compound	symmetry	case	theory	remark	surface energy [J/m2]
MoSi2-type Au2Al (100)	-	11.7 Å film	MACE-MPA-0 (machine-learned potential)	-	1.06
Pb2CdS2Se (010)	P1	4.2 Å film	GAM	doubtful: it includes the strain energy of another functional's geometry	0.12
SrPS4	P-1	(010) surface, 12.7 Å film	HSE12	doubtful: it includes the strain energy of another functional's geometry	0.16
Co2Pt2Ni3 (11-20)	R-3m	3.9 Å film	DFT-r2SCAN	-	2.14
CdZn2S2Se (11-20)	R3m	5.9 Å film	PET-MAD-S 1.6 (machine-learned potential)	-	0.39
Ag2PdCoF6 (110)	P-1	6.4 Å film	DFT-PBEsol	-	0.60
Tl2PtCl6	Fm-3m	(111) surface, 22.4 Å film	TM	doubtful: it includes the strain energy of another functional's geometry	0.11
Cu2SiSe3 (100)	Cmc21	17.2 Å film	DFT-PBEsol	-	0.23
In4PAsSb2 (11-20)	P3m1	4.4 Å film	MACE-MPA-0 (machine-learned potential)	-	0.33
Y4TaN5 (110)	I4	5.3 Å film	DFT-PBEsol	-	1.93
Al6P5Sb	C2	(100) surface, 11.8 Å film	HISS	doubtful: it includes the strain energy of another functional's geometry	1.04
Ti3Pd4 (001)	I4/mmm	10.2 Å film	DFT-HSE06	doubtful: it includes the strain energy of another functional's geometry	2.21
CaPd2Sn (001)	Pmmn	10.6 Å film	DFT-HSE06	doubtful: it includes the strain energy of another functional's geometry	0.58
monoclinic RhBi2 (001)	-	6.2 Å film	DFT-r2SCAN	-	0.31
NbRuP	Pnma	(010) surface, 5.6 Å film	DFT-PBEsol	-	2.87
Mg2Ru2P (100)	P4/mbm	6.0 Å film	DFT-HSE06	doubtful: it includes the strain energy of another functional's geometry	1.89